CoGeO3 (R-3); hybrid DFT (HSE06); theoretical band-gap energy: 3.93 eV
CsLiLa2S4 (Cmcm); r²SCAN+rVV10; first-neighbor distance r(Li–S): 2.42 Å; first-neighbor distance r(La–S): 2.85 Å; first-neighbor distance r(Cs–S): 3.50 Å
Ni2CoGe (P4/mmm); DFT (r2SCAN); volume-normalized absorption cross section of a small nanosphere in water (400–700 nm): 14 μm²/μm³; volume-normalized absorption cross section of a small nanosphere in water (700–1350 nm): 2.8 μm²/μm³
MgAg<sub>6</sub>Al (No. 187); DFT (r2SCAN); ρλ figure of merit along the worst transport axis: 13.1 ×10⁻¹⁶ Ω m²
SrCu<sub>2</sub>(TeO<sub>3</sub>)<sub>2</sub>Cl<sub>2</sub> (No. 4); DFT (r2SCAN); electron effective mass m*: 4.70 m₀
Ba3Si2As4 (C2/c); hybrid DFT (HSE06); theoretical band-gap energy: 1.32 eV
Rb<sub>2</sub>NaTi<sub>3</sub>F<sub>12</sub> (No. 11); r²SCAN+U; total magnetic moment per atom: 0.11 Bohr magnetons per atom
MgCo2Ga2 (P4/m); DFT (r2SCAN); V<sub>zz</sub> at the Co nucleus: -2.04 ×10²¹ V/m²; electric field gradient asymmetry η at the cobalt nucleus: 0.79; modulus of the cobalt nuclear quadrupole coupling e²Qq/h: 20.7 MHz; highest zero-field quadrupole resonance frequency of the Co nuclei: 4.15 MHz; V<sub>zz</sub> at the Ga nucleus: -3.42 ×10²¹ V/m²; electric field gradient asymmetry η at the gallium nucleus: 0.41
Na<sub>4</sub>Cr<sub>3</sub>VSe<sub>8</sub> (No. 166); DFT (r2SCAN); valence-band hole effective mass within the ab plane: 3.0 m₀; hole effective mass along the c axis: 4.1 m₀
NbCoRhZn (No. 216); DFT (r2SCAN); average Bader volume per Nb atom: 13.0 Å³; average Bader volume per Co atom: 13.0 Å³; average Bader volume per Rh atom: 17.9 Å³; average Bader volume per Zn atom: 11.8 Å³
C22H40N14S4 (P-1); r²SCAN+rVV10; m<sub>h</sub> at 9° to [100]: 5.0 m₀; hole effective mass at 20° from [01−1]: 11 m₀; hole effective mass at 24° from the b axis: 44 m₀
SrAg<sub>2</sub>MgF<sub>6</sub> (No. 14); DFT (r2SCAN); first-neighbor distance r(Mg–F): 1.97 Å; first-neighbor distance r(Sr–F): 2.38 Å; first-neighbor distance r(Ag–F): 2.40 Å
Cs5Hg19 (I4/m); DFT (r2SCAN); density of states at the Fermi level with spin-orbit coupling: 0.38 per eV per atom
Ca<sub>2</sub>InAl (No. 123); DFT (r2SCAN); intensity reflection coefficient at 450 nm: 62 %; intensity reflection coefficient at 550 nm: 52 %; intensity reflection coefficient at 633 nm: 62 %; intensity reflection coefficient at 650 nm: 62 %
TiTaN (Pnma); DFT (r2SCAN); average Bader charge of Ti: 1.53 e; average Bader charge of Ta: 0.32 e; average Bader charge of N: -1.85 e
Ca2HfRh4As3 (P-4m2); DFT (r2SCAN); partial DOS of Ca 3d states at E<sub>F</sub> per eV and Ca atom: 0.24; partial DOS of Hf 5d states at E<sub>F</sub> per eV and Hf atom: 0.61; partial DOS of Rh 4d states at E<sub>F</sub> per eV and Rh atom: 0.35; partial DOS of As 4s states at E<sub>F</sub> per eV and As atom: 0.028; partial DOS of As 4p states at E<sub>F</sub> per eV and As atom: 0.27